Mn4Sb2O9 (Pbcn) by r2SCAN+U => bulk elastic modulus 135 GPa
CoMnPtSn (P4_2/mmc, No. 131) by r2SCAN => bulk elastic modulus 161 GPa
InIrTi2 (I4/mmm, No. 139) by r2SCAN => bulk elastic modulus 135 GPa
PS4Zr3 (C2/m, No. 12) by r2SCAN => bulk elastic modulus 56 GPa
barium pentafluoroaluminate (P2_1/c, No. 14) by r2SCAN => bulk elastic modulus 52 GPa
BaCs2O6Sn2 (I4/mmm, No. 139) by r2SCAN => bulk elastic modulus 54 GPa
N4ThY3 (R-3m, No. 166) by r2SCAN+rVV10 => bulk elastic modulus 171 GPa
In8Sc7SrTe16 (C2/m, No. 12) by r2SCAN => bulk elastic modulus 35 GPa